Computed values

Compound  Space group  Theory  Result
K2SrHgF8  P2/m  r2SCAN shifted to the HSE06 gap  refractive index for 589 nm light polarised parallel to the b-axis 1.38; 589 nm refractive index along an indicatrix axis inclined at 29° to a 1.43; principal refractive index at 589 nm (axis inclined 35° to c) 2.16
Pb2GeS4  P2_1/c  r2SCAN shifted to the HSE06 gap + spin-orbit coupling  refractive index for 589 nm light polarised parallel to the b-axis 3.01; 589 nm refractive index along an indicatrix axis inclined at 9° to a 3.08; refractive index at 589 nm nearly normal to the ab plane 3.25
Cs3Li2PbF9  P-3m1  r2SCAN shifted to the HSE06 gap  ordinary-ray index of refraction at a wavelength of 589 nm 1.53; refractive index for 589 nm light polarised parallel to the c-axis 1.54
ZnSnGe2Cl8  P-1  r2SCAN+rVV10 shifted to the HSE06 gap  589 nm refractive index along an indicatrix axis inclined at 43° to a 2.09; n (λ = 589 nm, E at 24° to b) 2.12; principal refractive index at 589 nm (axis inclined 32° to c) 2.19